Relaxed structures from a DFT study of an O vacancy near the interface of SiO2 on the polar faces of Al0.25Ga0.75N

They can include metastable forms and reference structures, such as a clean host or a free molecule. Learned potentials proposed many of the starting structures, and made any amorphous part.

A reaction's end (Al20Ga59H8N75O72Si33), relaxed in r2SCAN:
267
Lattice="11.4786 0 0 -0.4415 11.4701 0 0.8757 -0.6175 24.9292" pbc="T T T"
N 2.257 8.815 0.424
N 8.431 7.181 0.51
N 4.586 11.038 0.587
N 9.357 4.139 0.675
N 6.199 4.873 0.747
N 3.249 5.689 0.726
N 0.109 6.421 0.689
N 5.369 7.908 0.694
N 1.84 0.38 0.841
N 0.993 3.37 0.837
N 10.72 9.544 0.824
N 7.747 10.295 0.816
N 10.336 1.107 0.91
N 7.188 1.883 0.862
N 4.092 2.677 0.955
Ga 10.251 7.694 1.222
Ga 4.044 9.277 1.213
Ga 6.76 0.064 1.337
Ga 3.704 0.827 1.299
Ga 11.112 4.676 1.328
Ga 7.987 5.388 1.252
Ga 1.871 7.008 1.252
Ga 7.162 8.503 1.323
Al 1.017 10.037 1.273
Al 0.557 1.629 1.436
Ga 8.978 2.371 1.391
Ga 2.74 3.95 1.431
Al 4.973 6.148 1.38
Al 9.447 10.832 1.418
Ga 5.871 3.147 1.498
N 7.998 5.434 3.237
N 1.934 6.996 3.244
N 10.238 7.706 3.201
N 4.067 9.209 3.215
N 1.066 9.966 3.188
N 6.742 0.072 3.286
N 3.69 0.84 3.275
N 0.593 1.63 3.302
N 8.942 2.392 3.335
N 11.134 4.673 3.275
N 4.967 6.201 3.276
N 7.117 8.472 3.26
N 9.408 10.78 3.291
N 5.874 3.191 3.409
N 2.77 3.981 3.36
Ga 10.744 9.486 3.847
Ga 1.912 0.314 3.862
Ga 10.292 1.11 3.912
Ga 4.085 2.641 3.942
Ga 0.994 3.421 3.942
Ga 9.358 4.196 3.918
Al 6.283 4.963 3.916
Al 3.223 5.733 3.906
Ga 0.128 6.465 3.865
Ga 8.478 7.207 3.882
Al 5.382 7.97 3.865
Al 2.344 8.741 3.873
Ga 7.626 10.262 3.907
Ga 4.54 11.004 3.9
Ga 7.179 1.859 3.951
N 1.902 0.332 5.807
N 10.291 1.106 5.847
N 6.292 4.968 5.808
N 3.199 5.743 5.809
N 0.154 6.439 5.841
N 8.489 7.234 5.832
N 5.379 8.008 5.774
N 2.37 8.724 5.8
N 10.739 9.501 5.793
N 7.164 1.828 5.884
N 4.085 2.643 5.885
N 0.966 3.439 5.873
N 9.411 4.207 5.868
N 7.59 10.3 5.858
N 4.571 10.994 5.865
Ga 3.67 0.825 6.444
Ga 8.951 2.388 6.443
Al 1.896 6.966 6.421
Ga 10.268 7.73 6.438
Al 4.11 9.242 6.435
Ga 1.021 10.02 6.43
Ga 9.399 10.775 6.425
Al 6.737 0.081 6.465
Ga 0.584 1.623 6.464
Ga 5.88 3.182 6.469
Ga 2.748 3.955 6.47
Al 11.154 4.686 6.457
Ga 8.044 5.456 6.511
Ga 4.972 6.23 6.514
Ga 7.143 8.495 6.48
N 11.161 4.661 8.343
N 1.9 6.943 8.322
N 4.151 9.222 8.348
N 6.738 0.11 8.359
N 3.65 0.869 8.397
N 0.623 1.588 8.406
N 8.951 2.379 8.362
N 5.86 3.225 8.422
N 2.8 3.904 8.413
N 10.237 7.762 8.383
N 7.105 8.475 8.441
N 1.029 10.088 8.396
N 9.405 10.771 8.357
N 7.999 5.44 8.465
N 5.027 6.227 8.507
Al 4.122 2.65 8.867
Ga 0.085 6.464 8.927
Ga 2.35 8.747 8.883
Al 1.927 0.371 8.988
Ga 10.284 1.101 8.957
Ga 7.188 1.909 9.023
Ga 9.382 4.161 8.999
Ga 10.728 9.529 9.028
Ga 7.628 10.277 8.977
Ga 4.544 11.033 8.992
Ga 1.029 3.396 9.093
Ga 3.245 5.664 9.115
Ga 8.479 7.235 9.094
Al 5.398 7.993 9.137
Al 6.29 4.944 9.152
N 4.189 2.625 10.721
N 2.316 8.717 10.82
N 1.949 0.396 10.937
N 10.264 1.106 10.861
N 9.36 4.109 10.912
N 11.584 6.506 10.856
N 7.662 10.29 10.891
N 7.241 1.919 10.979
N 0.905 3.312 11.019
H 3.515 3.323 11.036
N 8.499 7.247 11.039
N 10.766 9.573 11.025
N 4.525 11.033 10.975
N 6.278 4.935 11.144
N 3.17 5.773 11.071
N 5.339 8.085 11.103
Al 1.842 6.973 11.161
Ga 11.116 4.687 11.439
Ga 1.103 10.059 11.412
Ga 6.777 0.112 11.497
Ga 3.742 0.941 11.461
Al 0.511 1.555 11.514
Ga 9.393 10.832 11.518
Al 9.008 2.366 11.552
Al 3.953 9.325 11.6
Ga 5.843 3.082 11.658
Ga 8.132 5.422 11.679
Ga 10.286 7.748 11.726
Ga 7.183 8.549 11.669
Ga 4.898 6.235 11.814
Ga 2.15 4.018 12.683
O 2.93 9.718 13.047
O 11.766 0.991 13.148
O 5.033 2.11 13.13
O 9.358 2.167 13.244
O 11.521 5.036 13.221
H 10.523 7.856 13.237
O 6.997 0.007 13.27
O 8.857 5.306 13.346
O 7.543 8.964 13.425
O 9.148 11.06 13.649
O 4.931 6.284 13.658
Si 10.354 1.104 13.926
Si 7.562 10.464 13.993
Si 10.22 5.203 14.188
Si 3.179 9.437 14.639
Si 5.254 2.347 14.744
O 6.474 3.456 14.797
O 3.231 7.853 14.937
O 4.629 10.068 14.888
Si 4.147 6.505 15.048
O 10.25 3.969 15.225
O 10.291 6.5 15.19
O 3.035 5.32 15.27
O 3.857 2.85 15.411
O 10.698 1.436 15.471
O 2.007 10.125 15.52
O 7.107 10.594 15.545
O 5.673 1.054 15.622
O 1.232 3.237 15.738
O 7.913 5.588 15.897
Si 5.545 10.956 15.871
Si 11.14 2.911 16.036
Si 2.723 3.876 15.954
Si 7.228 4.098 16.09
Si 9.135 6.639 16.304
O 5.143 6.649 16.365
O 11.011 9.885 16.434
O 8.871 8.245 16.515
O 8.194 2.987 16.763
Si 1.116 9.754 16.838
O 6.025 4.334 17.156
H 1.419 8.376 17.221
Si 9.695 9.428 17.281
O 5.135 10.468 17.349
O 2.759 4.152 17.528
O 10.667 2.966 17.598
Si 5.715 5.836 17.676
O 8.755 10.693 17.651
O 9.619 6.127 17.765
Si 9.109 2.891 18.109
O 1.515 10.744 18.075
H 1.059 6.522 18.298
O 7.073 6.312 18.48
O 10.287 8.934 18.724
O 4.537 5.711 18.768
O 8.86 1.508 18.905
Si 3.452 4.514 18.924
Si 8.556 5.748 18.932
Si 5.153 10.705 18.949
Si 8.635 -0.091 19.021
O 8.661 4.128 19.082
O 4.726 0.561 19.228
O 7.109 -0.428 19.321
O 4.145 3.158 19.398
Si 1.887 -0.313 19.65
Si 1.513 6.466 19.687
O 4.601 9.371 19.718
O 2.331 1.234 19.86
O 2.34 5.089 19.945
Si 3.891 1.699 19.999
O 2.459 7.753 19.965
Si 10.276 9.762 20.136
O 11.442 10.871 20.198
O 9.022 6.47 20.298
O 8.951 10.667 20.268
Si 3.313 8.957 20.634
O 2.396 10.284 20.62
O 11.701 6.379 20.669
Si 10.297 6.974 21.165
O 10.38 8.59 21.233
O 4.411 1.887 21.506
O 5.751 -0.311 22.096
O 3.604 8.537 22.181
Si 5.259 1.119 22.616
O 10.068 6.402 22.679
O 1.503 7.291 23.248
O 6.09 8.601 23.168
O 5.302 4.114 23.257
O 11.454 4.216 23.273
O 6.459 1.881 23.399
O 10.154 1.877 23.381
O 8.735 4.056 23.366
O 2.709 4.667 23.352
O 7.355 6.231 23.418
O 1.524 0.852 23.477
O 4.645 6.552 23.535
Si 2.669 8.345 23.512
O 8.701 8.328 23.486
Ga 5.988 10.336 23.541
O 8.167 -0.579 23.554
O 2.026 9.852 23.589
O 10.309 10.324 23.584
O 4.109 0.655 23.739
Ga 6.986 3.676 23.735
Ga 1.139 5.54 23.654
Si 8.893 6.75 23.717
Si 10.166 3.426 23.785
Si 6.097 7.202 23.849
Ga 11.258 0.566 23.856
Si 4.162 5.026 23.856
Si 2.7 -0.076 24.009
Si 8.834 9.842 23.971
H 1.905 2.753 24.741
H 11.543 9.013 24.731
H 8.018 1.242 24.765
H 5.05 2.11 24.872

A reaction's end (Al20Ga59H8N75O72Si33), relaxed in HSE06:
267
Lattice="11.4786 0 0 -0.4415 11.4701 0 0.8757 -0.6175 24.9292" pbc="T T T"
N 8.491 7.181 0.488
N 2.298 8.839 0.455
N 4.613 11.07 0.593
N 9.396 4.16 0.693
N 6.234 4.897 0.75
N 3.292 5.72 0.724
N 0.157 6.447 0.713
N 5.419 7.937 0.692
N 10.749 9.566 0.849
N 1.874 0.418 0.875
N 10.363 1.139 0.941
N 7.216 1.908 0.876
N 1.028 3.395 0.858
N 7.773 10.325 0.853
N 4.128 2.696 0.96
Ga 10.289 7.714 1.236
Ga 4.089 9.304 1.218
Ga 3.736 0.851 1.321
Ga 11.149 4.701 1.344
Ga 8.023 5.413 1.252
Ga 1.917 7.035 1.272
Ga 7.215 8.513 1.307
Al 1.048 10.066 1.28
Ga 6.782 0.087 1.355
Ga 9.003 2.397 1.414
Ga 2.783 3.977 1.428
Al 5.015 6.178 1.378
Al 9.479 10.857 1.438
Al 0.585 1.657 1.465
Ga 5.902 3.175 1.505
N 8.029 5.451 3.242
N 10.268 7.72 3.214
N 4.101 9.228 3.221
N 1.097 9.983 3.201
N 6.766 0.089 3.305
N 3.72 0.855 3.292
N 0.62 1.644 3.327
N 11.163 4.692 3.289
N 5 6.22 3.279
N 1.967 7.014 3.258
N 7.154 8.484 3.256
N 9.437 10.794 3.311
N 8.966 2.407 3.355
N 5.903 3.207 3.416
N 2.802 3.999 3.362
Ga 1.944 0.327 3.877
Ga 10.317 1.123 3.927
Ga 4.115 2.656 3.947
Ga 1.024 3.438 3.946
Ga 9.385 4.212 3.924
Al 6.314 4.978 3.921
Al 3.256 5.751 3.909
Ga 0.159 6.483 3.875
Ga 8.507 7.223 3.892
Al 5.417 7.989 3.864
Al 2.378 8.759 3.881
Ga 10.776 9.501 3.859
Ga 7.653 10.274 3.913
Ga 4.567 11.02 3.919
Ga 7.202 1.873 3.969
N 1.931 0.336 5.823
N 6.319 4.971 5.816
N 3.227 5.753 5.812
N 0.18 6.449 5.849
N 8.516 7.244 5.845
N 5.408 8.024 5.776
N 2.397 8.736 5.809
N 10.768 9.509 5.808
N 10.311 1.109 5.862
N 7.183 1.835 5.904
N 4.106 2.645 5.886
N 0.989 3.441 5.876
N 9.435 4.212 5.87
N 7.615 10.305 5.871
N 4.59 11.004 5.885
Al 11.177 4.693 6.449
Al 1.922 6.979 6.42
Al 4.135 9.249 6.447
Ga 1.049 10.026 6.449
Ga 9.423 10.777 6.442
Al 6.757 0.082 6.481
Ga 3.692 0.836 6.477
Ga 0.609 1.619 6.464
Ga 8.974 2.395 6.451
Ga 5.89 3.184 6.484
Ga 2.774 3.956 6.452
Ga 8.074 5.461 6.511
Ga 5.005 6.245 6.498
Ga 10.296 7.74 6.453
Ga 7.167 8.504 6.493
N 11.177 4.659 8.333
N 1.925 6.955 8.324
N 6.75 0.097 8.378
N 3.664 0.874 8.435
N 0.64 1.569 8.408
N 8.969 2.378 8.37
N 5.859 3.218 8.437
N 2.804 3.911 8.388
N 10.268 7.762 8.4
N 4.17 9.221 8.362
N 1.057 10.082 8.415
N 9.428 10.759 8.378
N 8.031 5.436 8.461
N 5.055 6.238 8.493
N 7.125 8.473 8.458
Al 4.111 2.669 8.935
Ga 0.11 6.456 8.929
Ga 2.375 8.754 8.916
Al 1.942 0.357 9.031
Ga 10.3 1.093 8.961
Ga 7.201 1.899 9.017
Ga 1.025 3.382 9.028
Ga 9.409 4.157 9.012
Ga 3.27 5.675 9.025
Ga 7.648 10.273 8.997
Ga 4.554 11.026 9.022
Al 6.318 4.942 9.126
Ga 8.505 7.231 9.098
Al 5.414 7.999 9.15
Ga 10.765 9.528 9.064
N 4.082 2.71 10.775
N 10.289 1.104 10.863
N 9.428 4.093 10.924
N 0.147 6.478 10.851
N 2.348 8.68 10.856
N 7.681 10.28 10.915
N 1.973 0.368 10.984
N 7.249 1.898 10.963
N 0.984 3.295 10.972
N 3.196 5.709 11.011
N 8.525 7.232 11.038
N 4.516 11.001 11.018
N 6.319 4.916 11.078
N 5.332 8.064 11.144
N 10.81 9.567 11.064
Al 1.867 6.94 11.168
Ga 3.779 0.976 11.446
Ga 6.781 0.102 11.519
Al 0.534 1.526 11.541
Al 9.015 2.355 11.54
Ga 11.193 4.662 11.511
Ga 9.42 10.822 11.527
Ga 5.821 3.073 11.575
Ga 2.74 3.876 11.646
Ga 1.153 10.033 11.55
Ga 8.159 5.396 11.66
Ga 10.321 7.725 11.728
Ga 7.209 8.529 11.681
Al 3.926 9.312 11.685
Ga 4.976 6.194 11.778
O 5.122 2.03 13.042
O 11.7 0.918 13.15
O 9.31 2.119 13.231
H 2.785 3.747 13.168
O 11.396 5.15 13.242
H 10.535 7.841 13.246
O 2.694 9.658 13.156
O 6.912 -0.107 13.286
O 8.713 5.264 13.373
O 7.522 8.899 13.449
O 5.025 5.953 13.592
O 9.066 11.03 13.723
Si 10.291 1.065 13.938
Si 7.487 10.389 14.036
Si 10.101 5.235 14.181
Si 5.252 2.295 14.647
O 3.432 7.67 14.64
Si 3.023 9.215 14.745
O 6.428 3.426 14.811
Si 4.218 6.285 14.943
O 4.334 10.095 15.009
O 3.779 2.718 15.165
O 10.2 3.987 15.199
O 3.015 5.217 15.208
O 10.118 6.536 15.183
O 10.649 1.445 15.465
O 5.671 1.04 15.555
O 6.915 10.456 15.56
O 1.195 3.205 15.65
Si 2.715 3.743 15.808
O 7.812 5.533 15.939
O 1.894 9.331 15.909
Si 5.388 10.947 15.879
Si 11.109 2.933 15.98
Si 7.186 4.02 16.114
O 5.145 6.424 16.299
Si 8.984 6.634 16.312
O 8.642 8.222 16.558
O 8.218 2.953 16.747
O 10.98 9.473 16.771
O 6.023 4.178 17.237
Si 1.028 9.181 17.317
O 2.976 3.824 17.38
Si 9.489 9.322 17.411
O 4.952 10.664 17.398
H 3.731 7.944 17.536
O 10.701 3.045 17.554
H 3.987 8.633 17.63
Si 5.658 5.686 17.684
O 8.649 10.696 17.665
O 9.531 6.164 17.763
Si 9.157 2.936 18.078
O 1.496 10.425 18.299
O 6.976 6.233 18.508
Si 3.111 4.681 18.72
O 4.437 5.62 18.728
O 1.863 5.718 18.818
Si 5.413 -0.352 18.945
O 9 1.56 18.881
Si 8.492 5.747 18.937
O 9.839 8.859 18.925
Si 8.523 0.032 18.983
O 4.531 1.003 19.125
O 8.665 4.136 19.065
O 6.948 0.008 19.212
Si 1.359 7.239 19.152
Si 1.707 -0.371 19.771
O 3.292 3.502 19.813
O 4.462 9.838 19.823
O 2.102 1.192 19.895
O 2.579 7.95 19.957
Si 3.557 1.923 20.064
O 11.6 6.947 20.215
Si 9.968 9.832 20.224
O 11.208 10.855 20.168
O 8.951 6.47 20.301
O 8.679 10.78 20.306
Si 3.277 9.188 20.728
O 2.171 10.358 20.884
Si 10.226 7.135 21.052
O 10.081 8.721 21.368
O 4.293 1.939 21.503
O 5.771 -0.213 22.099
O 3.639 8.668 22.23
Si 5.212 1.199 22.59
O 10.122 6.473 22.567
O 5.366 4.241 23.218
O 6.142 8.659 23.178
O 11.481 4.285 23.299
O 1.571 7.315 23.254
O 10.199 1.929 23.39
O 6.408 1.974 23.369
O 8.782 4.12 23.395
O 2.763 4.714 23.351
O 7.401 6.274 23.396
O 1.536 0.873 23.516
Ga 6.009 10.401 23.525
O 8.198 -0.555 23.585
O 4.672 6.639 23.558
O 8.73 8.337 23.577
Si 2.714 8.381 23.553
O 10.327 10.358 23.646
O 4.109 0.681 23.737
Ga 7.016 3.738 23.727
Ga 1.199 5.576 23.688
Si 8.963 6.752 23.672
O 2.024 9.864 23.692
Si 10.209 3.472 23.806
Si 6.153 7.253 23.844
Ga 11.27 0.601 23.892
Si 4.21 5.099 23.851
Si 2.712 -0.05 24.045
Si 8.856 9.861 24.015
H 8.059 1.26 24.782
H 1.931 2.757 24.764
H 11.57 9.046 24.76
H 5.103 2.111 24.877

A reaction's end (Al20Ga59H8N75O72Si33), relaxed in HSE06:
267
Lattice="11.4786 0 0 -0.4415 11.4701 0 0.8757 -0.6175 24.9292" pbc="T T T"
N 2.274 8.818 0.437
N 8.444 7.184 0.52
N 4.6 11.043 0.605
N 9.37 4.143 0.689
N 3.264 5.691 0.735
N 0.125 6.424 0.705
N 5.383 7.913 0.71
N 6.21 4.874 0.756
N 10.736 9.546 0.838
N 7.758 10.297 0.842
N 1.859 0.382 0.856
N 10.347 1.112 0.927
N 7.199 1.886 0.877
N 1.007 3.371 0.851
N 4.107 2.675 0.965
Ga 10.266 7.697 1.231
Ga 4.058 9.281 1.223
Ga 3.719 0.828 1.315
Ga 11.125 4.677 1.336
Ga 7.997 5.391 1.257
Ga 1.888 7.013 1.259
Ga 7.176 8.503 1.333
Al 1.033 10.038 1.28
Ga 6.772 0.069 1.354
Al 0.57 1.629 1.446
Ga 8.988 2.375 1.402
Ga 2.757 3.95 1.435
Al 4.988 6.15 1.387
Al 9.464 10.835 1.428
Ga 5.883 3.151 1.507
N 8.011 5.436 3.242
N 1.948 6.999 3.249
N 10.25 7.707 3.209
N 4.082 9.213 3.223
N 1.081 9.967 3.196
N 6.754 0.076 3.302
N 3.705 0.841 3.286
N 0.607 1.628 3.312
N 8.953 2.393 3.345
N 11.146 4.675 3.282
N 4.983 6.203 3.284
N 7.132 8.473 3.269
N 9.422 10.779 3.301
N 5.887 3.193 3.416
N 2.784 3.983 3.365
Ga 10.759 9.486 3.85
Ga 1.929 0.313 3.867
Ga 10.303 1.111 3.913
Ga 4.101 2.643 3.943
Ga 1.007 3.422 3.938
Ga 9.369 4.197 3.92
Al 6.298 4.962 3.921
Al 3.238 5.736 3.905
Ga 0.142 6.467 3.864
Ga 8.49 7.207 3.889
Al 5.397 7.973 3.866
Al 2.361 8.742 3.876
Ga 7.639 10.264 3.911
Ga 4.553 11.007 3.912
Ga 7.19 1.863 3.963
N 1.92 0.33 5.813
N 10.299 1.105 5.847
N 6.307 4.962 5.814
N 3.216 5.744 5.806
N 0.168 6.44 5.838
N 8.504 7.233 5.839
N 5.397 8.013 5.774
N 2.385 8.725 5.801
N 10.754 9.5 5.796
N 7.173 1.834 5.897
N 4.098 2.641 5.88
N 0.978 3.436 5.869
N 9.422 4.206 5.866
N 7.605 10.3 5.862
N 4.582 11 5.876
Ga 0.595 1.615 6.449
Ga 8.963 2.39 6.447
Ga 2.765 3.948 6.448
Al 11.165 4.687 6.441
Al 1.91 6.967 6.408
Ga 10.284 7.729 6.441
Al 4.127 9.244 6.432
Ga 1.036 10.019 6.43
Ga 9.413 10.774 6.425
Al 6.752 0.082 6.468
Ga 3.684 0.835 6.462
Ga 5.879 3.179 6.487
Ga 8.059 5.453 6.514
Ga 4.994 6.235 6.495
Ga 7.16 8.497 6.48
N 11.169 4.659 8.325
N 1.917 6.945 8.31
N 4.169 9.222 8.342
N 6.754 0.109 8.36
N 3.661 0.881 8.417
N 0.631 1.576 8.389
N 8.962 2.381 8.365
N 5.851 3.224 8.443
N 2.804 3.91 8.384
N 10.26 7.754 8.386
N 7.128 8.475 8.44
N 1.048 10.079 8.394
N 9.424 10.765 8.357
N 8.016 5.433 8.467
N 5.051 6.235 8.488
Al 4.109 2.671 8.943
Ga 0.103 6.453 8.924
Ga 2.372 8.746 8.875
Al 1.936 0.363 8.986
Ga 10.293 1.096 8.95
Ga 7.194 1.911 9.02
Ga 1.023 3.387 9.015
Ga 9.402 4.16 9.009
Ga 3.269 5.674 9.023
Ga 10.747 9.523 9.032
Ga 7.646 10.278 8.975
Ga 4.56 11.035 8.985
Ga 8.498 7.228 9.093
Al 5.421 7.998 9.123
Al 6.305 4.943 9.151
N 4.082 2.703 10.791
N 0.145 6.479 10.847
N 2.352 8.68 10.812
N 1.966 0.371 10.931
N 10.293 1.115 10.851
N 9.425 4.105 10.919
N 7.689 10.294 10.887
N 7.245 1.925 10.968
N 0.994 3.309 10.955
N 3.197 5.717 11.009
N 8.525 7.233 11.034
N 10.794 9.564 11.025
N 4.542 11.024 10.964
N 6.296 4.929 11.129
N 5.357 8.076 11.091
Al 1.866 6.946 11.151
Ga 3.765 0.954 11.402
Ga 1.136 10.034 11.414
Ga 6.794 0.116 11.489
Al 0.545 1.545 11.507
Al 9.019 2.368 11.538
Ga 11.192 4.662 11.507
Ga 9.424 10.835 11.521
Ga 5.806 3.07 11.635
Al 3.972 9.322 11.597
Ga 2.742 3.883 11.657
Ga 8.158 5.402 11.676
Ga 10.319 7.728 11.718
Ga 7.218 8.548 11.658
Ga 4.959 6.242 11.799
O 2.921 9.686 13.035
O 11.769 0.984 13.131
O 5.079 2.092 13.13
O 9.363 2.161 13.223
H 2.802 3.779 13.183
O 11.411 5.099 13.246
H 10.547 7.847 13.234
O 6.992 -0.017 13.256
O 8.735 5.265 13.383
O 7.558 8.96 13.413
O 4.895 6.305 13.63
O 9.147 11.064 13.63
Si 10.359 1.107 13.909
Si 7.562 10.457 13.982
Si 10.124 5.21 14.193
Si 3.153 9.423 14.637
Si 5.239 2.338 14.739
O 6.439 3.459 14.83
O 3.222 7.846 14.948
O 4.59 10.077 14.893
Si 4.122 6.487 15.034
O 10.197 3.986 15.245
O 3.023 5.297 15.224
O 10.183 6.52 15.181
O 10.69 1.449 15.448
O 3.82 2.824 15.37
O 1.961 10.101 15.497
O 7.088 10.582 15.526
O 5.661 1.048 15.622
O 1.2 3.245 15.713
Si 2.696 3.863 15.908
O 7.848 5.59 15.94
Si 5.53 10.952 15.862
Si 11.113 2.928 16.019
Si 7.191 4.089 16.121
Si 9.064 6.65 16.321
O 5.115 6.606 16.357
O 10.965 9.877 16.426
O 8.81 8.256 16.538
O 8.168 2.984 16.78
Si 1.07 9.747 16.821
O 5.996 4.306 17.195
H 1.372 8.372 17.212
Si 9.653 9.433 17.283
O 5.14 10.463 17.345
O 2.753 4.135 17.483
O 10.649 2.959 17.587
Si 5.68 5.814 17.684
O 8.725 10.704 17.655
O 9.57 6.144 17.774
Si 9.099 2.894 18.111
O 1.472 10.742 18.054
H 1.022 6.564 18.285
O 7.028 6.295 18.505
O 10.252 8.945 18.721
O 4.491 5.694 18.764
O 8.851 1.517 18.915
Si 3.407 4.493 18.894
Si 8.52 5.744 18.941
Si 5.142 10.703 18.941
Si 8.614 -0.077 19.024
O 8.653 4.127 19.086
O 4.699 0.547 19.216
O 7.088 -0.41 19.327
O 4.089 3.143 19.394
Si 1.864 -0.336 19.633
Si 1.488 6.465 19.668
O 4.597 9.368 19.715
O 2.316 1.202 19.873
O 2.274 5.063 19.893
Si 3.87 1.682 19.995
O 2.48 7.711 19.963
Si 10.245 9.767 20.129
O 11.424 10.857 20.195
O 8.995 6.46 20.305
O 8.931 10.682 20.267
Si 3.309 8.933 20.619
O 2.367 10.239 20.582
O 11.682 6.407 20.659
Si 10.27 6.979 21.157
O 10.332 8.594 21.225
O 4.417 1.874 21.493
O 5.766 -0.3 22.122
O 3.599 8.535 22.173
Si 5.261 1.129 22.619
O 10.055 6.416 22.675
O 6.087 8.61 23.197
O 5.322 4.148 23.255
O 11.457 4.239 23.294
O 1.52 7.296 23.275
O 6.449 1.902 23.404
O 10.179 1.89 23.397
O 8.747 4.061 23.389
O 2.728 4.674 23.369
O 7.359 6.24 23.435
O 1.534 0.847 23.509
Si 2.689 8.346 23.52
O 8.695 8.334 23.518
O 8.181 -0.574 23.589
O 4.648 6.571 23.56
O 2.058 9.856 23.61
Ga 6.003 10.346 23.559
O 10.317 10.324 23.625
O 4.114 0.67 23.745
Ga 6.995 3.686 23.739
Ga 1.16 5.545 23.67
Si 8.896 6.756 23.728
Si 10.179 3.436 23.801
Ga 11.267 0.568 23.872
Si 4.178 5.039 23.866
Si 6.105 7.209 23.868
Si 2.717 -0.073 24.027
Si 8.842 9.843 24.003
H 11.558 9.02 24.747
H 8.031 1.24 24.782
H 1.916 2.744 24.757
H 5.069 2.098 24.882
